| formula | symmetry | case | theory | remark | result |
|---|---|---|---|---|---|
| orthorhombic antimony selenide | Pnma | Sn_Se defect, 4c Wyckoff site, 3 Sb neighbors at an average of 2.87 Å, chemical potentials referenced to the elemental phases (Δμi = 0) | rev-vdW-DF2 with HSE06 band edges | not checked against measurements | E_form (EF at midgap) 1.16 eV; favored charge state for the Fermi level at the gap center 0.00 e |
| reaction AlCl3* → AlCl2* + Cl* on Al-terminated γ-TiAl(110) precovered with 4.4 N(CH3)2 per nm² | - | periodic surface cell of 1.37 square nanometres | r2SCAN+rVV10//rev-vdW-DF2 | the same calculation in rev-vdW-DF2 missed its lab check on clean surfaces' barriers; the surface itself rearranges; the layer rearranges into a higher form than its reference, and a lower one may exist; the saddle has no imaginary mode on a rigid slab; the slab's lower magnetic state isn't used | energy barrier for the surface reaction from the adsorbed initial state 0.26 eV |
| vacuum-separated Hf0.5Zr0.5O2 (001) slab containing 6 cation layers and constructed from the monoclinic structure (space group P21/c) | - | Hf/Zr alternating planes, 2×1 cell, bare surfaces, 1 Zn_Hf and 1 V_O per 53 Å² cell, dopants in the central layers | r2SCAN on r2SCAN+rVV10 geometries | not checked against measurements; its sign can depend on which middle layer the dopants took | doping-induced shift in the vacuum-level offset (high-E_vac side minus low-E_vac side, as assigned before doping) 0.26 eV |
| amorphous SiO2 with a surface OH density of 4.1 nm⁻² | - | band of the Mo-Cl stretch of Cl bonded to Mo (one mode per cell) at the reacting site before the step O-H* + (O)2MoCl3* → (O)3MoCl2* + HCl (earlier: MoCl5 binds at O-H and loses Cl as HCl, then the grafted group loses Cl as HCl to another O-H), slab model with a cell area of 1.5 nm² | r2SCAN+rVV10 | such values missed their lab check in r2SCAN+rVV10; one small patch, and a learned potential made the glass; noisy force constants; less sure, as it couples to atoms that were held | harmonic wavenumber 427 cm-1; vibrational wavenumber in the harmonic approximation with hydrogen exchanged for deuterium 428 cm-1 |
| gaseous PtCpMe3⁺ | - | doublet, cation of: (cyclopentadienyl)trimethylplatinum | ωB97X-D3(BJ) | - | shortest centre–ligand Pt–C bond distance 2.037 angstrom; maximum Pt–C distance (central atom to ligand) 2.367 angstrom; smallest ∠(C–Pt–C) 83 deg; widest angle at platinum between two Pt–C bonds 92 deg; minimum carbon–platinum–cyclopentadienyl angle 118 deg; maximum C–Pt–Cp angle 131 deg |
| amorphous gallium-zinc oxide (1:1 Ga:Zn) | - | O atom (neighbours Ga at 1.79 Å (which has 4 O), Zn at 1.92 Å (4 O), Zn at 1.97 Å (4 O); 2.52 Å from the defect) at an O vacancy holding one H (charge -1; as H on metal; the missing O was bonded to 2 Ga and 1 Zn; nearest metals Ga at 1.2 Å, Ga at 1.8 Å, Zn at 2.1 Å, Ga at 3.4 Å and Ga at 3.7 Å) | r2SCAN ΔSCF | not checked against measurements; a learned potential made the glass; metals trap two of the electrons; without the cell's charged background, about 0.2 eV higher per unit of positive charge | O 1s core-level binding energy shift relative to the O average in the defect-free film -0.23 eV |
| α-Al2O3(0001) slab with a fluorinated surface holding 10.2 F per nm² | - | ligand transfer F* + Zn(C2H5)2 → C2H5* + ZnF(C2H5), which hands C2H5 to a top Al atom (originally bonded to 2 O and 2 F), in-plane supercell area: 1.37 nm2 | HSE06-D3(BJ)//r2SCAN+rVV10 | r2SCAN+rVV10 missed its lab check on barriers; the starting site has a lower form | intrinsic activation energy (relative to the adsorbed reactant) 0.04 eV; relative energy of the transition state, with the separated reactants as zero -0.73 eV; Ea,rev (from the adsorbed products) 0.05 eV |
| HZO | Pc | Ti_Hf-Y_Hf, polar orthorhombic phase, Hf and Zr in alternate (001) planes, charge 0, spin 1/2, about C1 symmetry, nucleus: Ti with 7 O at 1.87 to 2.35 Å, part of the defect, 2.14 Å from the atom with the most spin | r2SCAN on HSE06 geometries | not checked against measurements; a lower, rearranged state exists | ⁴⁷Ti quadrupolar coupling constant 35.8 MHz |